First-principles data

1. ZrTiNbN3 (space group C2/c, monoclinic), (010) surface, 9.3 Å thick film: HSE06 hybrid DFT work function 2.75 eV
2. Ni3Ge2 (space group R-3m, rhombohedral), (0001) surface, 12.2 Å thick film: r²SCAN+rVV10 surface energy 1.72 J/m²
3. In2AsSb (space group I-42d, tetragonal): GGA-PBEsol formation energy -0.13 eV per atom
4. GaAl4N5 (space group I4/m, tetragonal): DFT-LDA mean electron effective mass 0.45 electron masses
5. Zn3Al4Ga (space group R-3m, rhombohedral): MACE-MPA-0 (machine-learned potential) elastic constant C44 24.95 GPa, highest zone-centre vibration of the computed cell 255.2 cm⁻¹, Poisson's ratio (Hill average) 0.392, longitudinal speed of sound in a polycrystal 4.337 km/s, transverse speed of sound in a polycrystal 1.829 km/s, elastic Debye temperature 242.8 K
6. Fe2Ge (space group I4/mmm, tetragonal), (100) surface, 7.6 Å thick film: r²SCAN+rVV10 work function 4.13 eV
7. Ni2SiO4 (space group Fd-3m), B substituting for Ni, 1 in 8: r2SCAN meta-GGA net spin moment of the cell 13 μB, largest spin moment on one atom 1.687 μB
8. Cu2Sb-type MnAlGe, zinc incorporated on the germanium sublattice (Zn_Ge), 1 in every 8 substituted: DFT-LDA density of states within about 0.4 eV of the Fermi level 0.413 states/eV per atom, spin polarisation near the Fermi level 2.26 %, net spin moment of the cell 17 μB, largest spin moment on one atom 2.362 μB